Computed values

- (102) Pt7Al surface (P4/mbm, no. 127): DFT (r2SCAN) surface energy γ 1.7 J m-2